Computed values

Sn$_{2}$GePb$_{5}$ (P3m1) was studied in r²SCAN, where its electronic density of states near the Fermi level (within about 0.4 eV) equals 0.241 states/eV per atom.

Within r²SCAN, Ti$_{4}$Mo$_{4}$C$_{5}$ (Cm) (+2% (010) biaxial strain, out-of-plane dimension fixed) is found to have an electronic density of states near the Fermi level (within about 0.4 eV) of 0.512 states/eV per atom, a total energy per atom referenced to zero strain of 15.64 meV/atom and an average in-plane stress (tensile positive) of 9.939 GPa.

Ag$_{2}$InGaTe$_{4}$ (Ama2) was studied in r2SCAN+D4, where its electronic density of states near the Fermi level (within about 0.4 eV) equals 0.129 states/eV per atom.

Within GGA-PBE, B6N5Sb (Cm) (remark: doubtful) is found to have an electronic density of states near the Fermi level (within about 0.4 eV) of 0.142 states/eV per atom.

WPt2Si3 (Pmc21) was studied in LDA, where its electronic density of states near the Fermi level (within about 0.4 eV) equals 0.212 states/eV per atom.

Within GFN1-xTB (tight binding), NbPt$_{3}$S$_{6}$Se$_{2}$ (P2/m) ((100) in-plane biaxial strain of -1%) is found to have an electronic density of states near the Fermi level (within about 0.4 eV) of 0.646 states/eV per atom, a total energy per atom referenced to zero strain of 0.105 meV/atom and an average in-plane stress (tensile positive) of -0.180 GPa.

Within WC, Cu$_{6}$SeS$_{5}$ (P3m1) (+4.5% [0001]/[1$\bar{1}$00] shear strain) is found to have an electronic density of states near the Fermi level (within about 0.4 eV) of 0.320 states/eV per atom.

Within rev-vdW-DF2, Sn$_{6}$C$_{5}$Ge (P3m1) (remark: doubtful) is found to have an electronic density of states near the Fermi level (within about 0.4 eV) of 0.180 states/eV per atom.

Ru3AuAlB7 (Pm) (+2% biaxial strain in the (001) plane) was studied in GGA-PBE, where its electronic density of states near the Fermi level (within about 0.4 eV) equals 0.299 states/eV per atom.

Within RPBE, ScRe$_{6}$Ge$_{6}$ (P6/mmm) (keeping the ScMn$_{6}$Ge$_{6}$ lattice) is found to have an electronic density of states near the Fermi level (within about 0.4 eV) of 0.643 states/eV per atom.

Within GGA-PBEsol, Cu$_{2}$CdSnO$_{4}$ (P312) (+3% (10$\bar{1}$0) biaxial strain, out-of-plane dimension fixed) is found to have an electronic density of states near the Fermi level (within about 0.4 eV) of 0.211 states/eV per atom and an average in-plane stress (tensile positive) of 8.551 GPa.

InB$_{3}$N$_{4}$ (C2/m) (keeping the GaB$_{3}$N$_{4}$ lattice) was studied in optB88-vdW, where its electronic density of states near the Fermi level (within about 0.4 eV) equals 0.086 states/eV per atom.